Computed values

## trigonal YCr₂O₆ (P3̄1m, no. 162), (101̄1) slab, 12.7 Å slab
PBEsol results
magnetic moment: 0.33 μ_B/atom

## cubic Cr₄SnS₈ (F4̄3m, no. 216)
LDA results
magnetic moment: 0.89 μ_B/atom

## trigonal UCu₂P₂ (P3̄m1, no. 164), (112̄0) slab, 3.8 Å slab
PBEsol+D3(BJ)-ATM results
magnetic moment: 0.41 μ_B/atom

## Rh2Ni3 (R-3m), (10-11) surface, 8.9 Å film
r2SCAN results
magnetic moment: 0.83 μ_B/atom

## CrAsTe (P213), (001) surface, 12.5 Å film
PBEsol results
magnetic moment: 1.00 μ_B/atom

## tetragonal Hf₂FeCu (P4/mmm, no. 123), (110) slab, 4.4 Å slab
HSE12 results
magnetic moment: 0.12 μ_B/atom

## tetragonal Fe₂PtPdNi₂ (P4/mmm, no. 123), (110) slab, 3.7 Å slab
HISS results
magnetic moment: 1.50 μ_B/atom

## tetragonal VNbO₄ (I4₁/a, no. 88), (001) slab, 12.6 Å slab
WC results
magnetic moment: 0.33 μ_B/atom